{"formula": "Ta7Cu6", "sg": "R-3m, No. 166", "case": "+1.5% isotropic strain within the (0001) plane", "xc": "DFT-PBEsol", "volume [A^3/atom]": 15.0}
{"formula": "HfTi2N3", "sg": "C2/m, No. 12", "case": "-1% isotropic strain within the (010) plane", "xc": "PET-OMat-S (machine-learned potential)", "volume [A^3/atom]": 10.3}
{"formula": "Hg4ZnSeTe4", "sg": "R3m", "case": "+0.5% uniaxial strain along [0001]", "xc": "PET-OMat-S (machine-learned potential)", "volume [A^3/atom]": 34.3}
{"formula": "FeAlSe3", "sg": "Cmc2_1, No. 36", "xc": "DFT-PBEsol", "volume [A^3/atom]": 18.5}